Computed values

DFT-PBEsol predicts that orthorhombic TaWN<sub>2</sub> (Pmm2) has a DOS within ~0.4 eV of E<sub>F</sub> of 0.388 states/eV per atom.
DFT-r2SCAN gives monoclinic Pd<sub>4</sub>GeSi<sub>3</sub> (Pm) a shortest Pd–neighbor distance in the first coordination shell of 2.428 Å and a longest Pd bond length in the first coordination shell of 2.989 Å.
optB88-vdW gives rhombohedral LaLuAl<sub>2</sub>O<sub>6</sub> (R3) (+0.5% biaxial strain in the (0001) plane) (remark: doubtful) a m<sub>h</sub>* (harmonic average over directions) of 1.009 m_e.
HSE03 gives trigonal SrMg<sub>2</sub>CaH<sub>8</sub> (P-3m1) (on the lattice of SrMg2FeH8) a theoretical lowest direct band-gap energy E<sub>dir</sub> of 1.630 eV.